Calculated properties

Crystal  Symmetry  Case  Method  Remark  Result
the gas-phase dissociative electron attachment e⁻ + PtOBr → PtBr⁻ + O  -  -  PBE0-D3(BJ)//ωB97X-D3(BJ)  not checked against measurements; includes a large, rough spin-orbit shift; a ground state's spin is unsure  thermochemical threshold energy at 0 K 1.72 eV
antipolar orthorhombic (Pbca) Hf0.5Zr0.5O2 with La on 6.25% of the cation sites and compensating vacancies on 1.56% of the O sites  -  clamped to the polar phase's (111) plane at -3% biaxial strain, in its own lowest orientation, one quasi-random Hf15Zr15La2O63 cell  r2SCAN+rVV10  not checked against measurements  energy relative to the polar Pca21 film -3.8 meV per formula unit
HfSi  Pnma  vacancy-mediated Hf self-diffusion jump, jump distance 3.38 Å, fractional displacement (0.15, 0.5, 0.5)  r2SCAN  not checked against measurements  energy barrier 4.09 eV
Si(111) capped by a monolayer of H, one on each topmost Si  -  etch step (*Si)GeH2Cl + HF(g) + H2O(g) → *SiH + GeH2ClF(g) + H2O(g) (HF breaking the last Ge-Si back bond, with H2O as the proton's relay), 1.15 nm² supercell  r2SCAN+rVV10  -  length of the new Si-H bond in the product 1.50 Å
amorphous In-Ga-Zn oxide (In:Ga:Zn = 4:1:1)  -  O atom (bonded to 4 In at 2.11 to 2.40 Å), defect-free, quenched sample 3  r2SCAN  such values missed their lab check; a learned potential made the glass  quadrupole coupling C_Q of ¹⁷O 2.91 MHz; field-gradient asymmetry η 0.20
SiO2 (amorphous, ordinary density, from bond switching)  -  one H2O molecule, lowest-energy site in one cell, centered 2.11 Å from the nearest atom of the pristine glass, shortest contact H–O 1.83 Å  PBE0-D3(BJ) on r2SCAN+rVV10 geometries  not checked against measurements; the glass is a bond-switching model  solution energy (from the free gas, negative if bound) -0.55 eV
amorphous 1:1:2 indium-gallium-zinc oxide  -  In atom (bonded to 5 O; 2.64 Å from the defect) at interstitial H (charge -1; as a hydroxyl; nearest metals In at 2.5 Å, In at 2.6 Å, In at 2.8 Å, Zn at 2.8 Å and Ga at 3.0 Å)  LAK on r2SCAN geometries  such values missed their lab check, which had only other elements; a learned potential made the glass; metals trap two of the electrons, and in HSE06 such forms are almost never as stable as charge +1; includes a lasting rearrangement of the glass  quadrupole coupling C_Q of ¹¹⁵In -124 MHz
4H-SiC with SiO2 films on its polar faces (model 4)  -  mean line of the regular Si atoms inside the amorphous SiO2 in a stack  PBEsol ΔSCF on HSE06 geometries  one small model of the interface; the frozen core made Si's shifts 12% too large in test molecules; includes this model's interface dipole  core-level Si 2p binding-energy shift (relative to the mean line inside the 4H-SiC) 2.66 eV
wurtzite BeO with 41.7% Zn on the cation sublattice  -  unstressed, disorder represented by a single Be28Zn20O48 quasirandom cell  PBEsol  not checked against measurements  electromechanical coupling kt² 2.5 %
bare Ge(100), with buckled dimers (p(2×2))  -  C atom (bonded to H, O and 2 C) of intact adsorbed iPrOH, coverage 0.78 per nm²  PBEsol ΔSCF on r2SCAN+rVV10 geometries  not checked against measurements; less sure, as electrons probably drifted into a level that the hole pulls down  core-level C 1s binding-energy shift (relative to C bonded to H, O and 2 C in gaseous iPrOH) -0.68 eV
one adsorbed Ti atom on an Cu(110) substrate  -  -  transition-state theory on PBEsol with r2SCAN+rVV10's prefactor  the same calculation in r2SCAN+rVV10 missed its lab check on barriers; the adatom is metastable, as it's lower once it enters or rearranges the surface; only a scale, as the barrier is under 3 kT  rate per path of hopping in the easiest direction (400 °C) 2.5e+11 s⁻¹
gas-phase dissociative ionization e⁻ + GaMe2F → GaMe2⁺ + F + 2 e⁻  -  -  PBE0-D3(BJ)//ωB97X-D3(BJ)  not checked against measurements  thermochemical threshold energy at 0 K 11.57 eV